Computed values

Crystal  Case  Functional  Remark  Result
Pca2₁ ZrO2 with an uncompensated oxygen-vacancy concentration of 3.12% of the O sublattice  (001) film, 0% biaxial strain, Zr32O62 supercell, uniform switching with polar and spacer layers exchanging roles  r²SCAN+rVV10  -  volume per cation at the transition state 33.95 Å³; theoretical band gap (at the transition state) 1.4 eV
polar orthorhombic (Pca21) Hf0.5Zr0.5O2 with Mg on 3.12% of the cation sites and Ta on 6.25% of the cation sites  zero pressure, single Zr15Hf14Ta2MgO64 SQS realization, uniform (no nucleation or domain walls) switching via Pbcm with through-plane O displacement past the cations  r²SCAN+rVV10  -  volume per cation at the transition state 32.49 Å³; theoretical band gap (at the transition state) 4.1 eV
HfO2 (polar orthorhombic Pca2₁) doped with Tm on 6.25% of the cation sublattice and charge-balanced by vacancies on 1.56% of O sites  zero pressure, single Hf30Tm2O63 SQS realization, uniform (no nucleation or domain walls) switching via Pbcm with through-plane O displacement past the cations  r²SCAN+rVV10  4f levels left out  volume per cation at the transition state 32.68 Å³; theoretical band gap (at the transition state) 3.7 eV
GaN with dual cation substitution by Mg (16.7%) and Zr (16.7%) in the layered-hexagonal (h-BN-type) phase, layers held planar  epitaxially strained to the (0001) plane of the wurtzite phase at +2% biaxial strain, single Ga32Mg8Zr8N48 SQS  r²SCAN+rVV10  -  cell volume divided by the number of cation sites 23.11 Å³; c/a ratio 1.416; mean biaxial stress (tension positive) -8.9 GPa
wz-AlN:Sr,Zr with 12.5% Sr and 12.5% Zr as percentages of all cation sites  fully relaxed, one Al36Sr6Zr6N48 SQS, uniform switching through the layered hexagonal (P6_3/mmc) structure  r²SCAN+rVV10  -  volume per cation at the transition state 23.12 Å³; c/a ratio at the transition state 1.242; theoretical band gap (at the transition state) 2.1 eV
polar orthorhombic (Pca21) ZrO2 with Zn on 3.12% of the cation sites and Mo on 3.12% of the cation sites  stress-free, one quasi-random Zr30ZnMoO64 cell, uniform polarization reversal with the polar and spacer layers swapping roles  r²SCAN+rVV10  the band's highest image may be no saddle; another path to the same state is lower  volume per cation at the transition state 36.83 Å³; theoretical band gap (at the transition state) 2.5 eV
Eu-doped antipolar orthorhombic Pbca Hf0.5Zr0.5O2 with 12.5% Eu on the cation sites and 3.12% charge-compensating O vacancies on the O sites  zero stress, one Hf14Zr14Eu4O62 special quasirandom structure (SQS)  r²SCAN+rVV10  -  cell volume divided by the number of cation sites 34.37 Å³
polar orthorhombic (Pca21) ZrO2 with Al on 6.25% of the cation sites and Ta on 6.25% of the cation sites  on a (001) polar-phase template at +2% epitaxial strain, in its own energetically favored orientation, one Zr28Al2Ta2O64 quasirandom configuration  r²SCAN+rVV10  -  cell volume divided by the number of cation sites 34.23 Å³; mean biaxial stress (tension positive) 4.5 GPa
ZrO2 (polar orthorhombic Pca2₁) doped with In on 6.25% of the cation sublattice and charge-balanced by vacancies on 1.56% of O sites  (001) film with ε_xx = ε_yy = +2% in the film plane, one Zr30In2O63 SQS supercell, homogeneous reversal, former spacer layers carrying the polarization afterwards and former polar layers acting as spacers  r²SCAN+rVV10  the band's highest image may be no saddle  volume per cation at the transition state 35.19 Å³; theoretical band gap (at the transition state) 3.9 eV
tetragonal (P42/nmc) HfO2 co-doped with 6.25 at.% Ba and 12.5 at.% Nb (cation basis)  zero stress, one Hf26Nb4Ba2O64 special quasirandom structure (SQS)  r²SCAN+rVV10  the tetragonal cell is distorted, and is tetragonal only on average  cell volume divided by the number of cation sites 34.72 Å³
Hf0.5Zr0.5O2 in the antipolar Pbca structure with a cation-site Ce doping level of 12.5%  on a (111) polar-phase template at -2% epitaxial strain, in its own energetically favored orientation, one Hf14Zr14Ce4O64 quasirandom configuration  r²SCAN+rVV10  -  cell volume divided by the number of cation sites 33.61 Å³; mean biaxial stress (tension positive) -6.9 GPa
polar orthorhombic (Pca21) HfO2 with Sc on 6.25% of the cation sites and compensating vacancies on 1.56% of the O sites  (001) film at -2% biaxial strain, one quasi-random Hf30Sc2O63 cell, lowest unconstrained path found for polarization reversal in 32 formula units  r²SCAN+rVV10  -  volume per cation at the transition state 32.37 Å³; theoretical band gap (at the transition state) 4.0 eV
ZrO2:N,Cl in the polar Pca21 orthorhombic phase, 1.56% N and 1.56% Cl anion-site substitution  Zr32O62NCl simulation cell under stress-free conditions, homogeneous 180° switching through the Pbcm structure with oxygen crossing the metal-atom planes  r²SCAN+rVV10  -  volume per cation at the transition state 33.51 Å³; theoretical band gap (at the transition state) 4.1 eV
wz-ZnO:Li,Al with 25% Li and 25% Al as percentages of all cation sites  fully relaxed, one Zn24Li12Al12O48 SQS, uniform switching through the layered hexagonal (P6_3/mmc) structure  r²SCAN+rVV10  -  volume per cation at the transition state 20.90 Å³; c/a ratio at the transition state 1.319; theoretical band gap (at the transition state) 1.4 eV
antipolar orthorhombic (Pbca) HfO2 with Lu on 6.25% of the cation sites and compensating vacancies on 1.56% of the O sites  clamped to the polar phase's (111) plane at 0% biaxial strain, in its own lowest orientation, one quasi-random Hf30Lu2O63 cell  r²SCAN+rVV10  -  cell volume divided by the number of cation sites 33.22 Å³; mean biaxial stress (tension positive) 0.6 GPa
Pca2₁ HfO2 with an uncompensated oxygen-vacancy concentration of 3.12% of the O sublattice  epitaxially constrained to the polar phase's 0% biaxially strained (111) plane, in its own most stable orientation, Hf32O62 cell  r²SCAN+rVV10  -  cell volume divided by the number of cation sites 32.94 Å³; mean biaxial stress (tension positive) -0.1 GPa
polar Pca2₁ orthorhombic Hf0.5Zr0.5O2  uniform cation-plane-crossing switching path through Pbcm (oxygen crosses), (101) film, ε_biax = +2%, one quasirandom Hf16Zr16O64 cell  r²SCAN+rVV10  -  volume per cation at the transition state 33.82 Å³; theoretical band gap (at the transition state) 4.6 eV
wurtzite AlN:Hf with 6.25% cation-site substitution and 2.08% of cation sites vacant for charge compensation  (0001) thin film, in-plane biaxial strain -1%, one Al44Hf3N48 quasirandom supercell, homogeneous ferroelectric switching along the path through the planar h-BN-like configuration  r²SCAN+rVV10  -  volume per cation at the transition state 19.02 Å³; c/a ratio at the transition state 1.464; theoretical band gap (at the transition state) 3.2 eV
polar Pca2₁ phase of HfO2 with 6.25 cat.% Y and H on 3.12% of anion sites  no applied stress, Hf30Y2O62H2 quasirandom supercell (one configuration), homogeneous reversal via polar-spacer layer interchange  r²SCAN+rVV10  another path to the same state is lower  volume per cation at the transition state 35.45 Å³; theoretical band gap (at the transition state) 5.2 eV
wz-Al0.67Sc0.33N:Zn,Ti with 8.33% Zn and 8.33% Ti as percentages of all cation sites  fully relaxed, one Al24Sc16Ti4Zn4N48 SQS, uniform switching through the layered hexagonal (P6_3/mmc) structure  r²SCAN+rVV10  -  volume per cation at the transition state 22.52 Å³; c/a ratio at the transition state 1.286; theoretical band gap (at the transition state) 1.1 eV
HfO2 (polar orthorhombic Pca2₁) doped with K on 6.25% of the cation sublattice and charge-balanced by vacancies on 4.69% of O sites  zero stress, one Hf30K2O61 special quasirandom structure (SQS)  r²SCAN+rVV10  the polar phase is strongly distorted  cell volume divided by the number of cation sites 33.44 Å³; mean polar shift of the anions from ideal fluorite positions 0.251 Å
rock salt-type AlN:Be,Si (25% Be, 25% Si, relative to all cations)  zero stress, one Al24Be12Si12N48 special quasirandom structure (SQS)  r²SCAN+rVV10  -  cell volume divided by the number of cation sites 15.54 Å³
polar orthorhombic (Pca21) ZrO2 with Sc on 12.5% of the cation sites and compensating vacancies on 3.12% of the O sites  (111) film at 0% biaxial strain, one quasi-random Zr28Sc4O62 cell, uniform polarization reversal through the tetragonal structure  r²SCAN+rVV10  the polar phase is strongly distorted  volume per cation at the transition state 33.73 Å³; theoretical band gap (at the transition state) 4.2 eV
layered hexagonal (held flat) AlN with Ca on 8.33% of the cation sites and Zr on 8.33% of the cation sites  clamped to the wurtzite phase's (0001) plane at -1% biaxial strain, one quasi-random Al40Ca4Zr4N48 cell  r²SCAN+rVV10  -  cell volume divided by the number of cation sites 20.21 Å³; c/a ratio 1.459; mean biaxial stress (tension positive) -32.8 GPa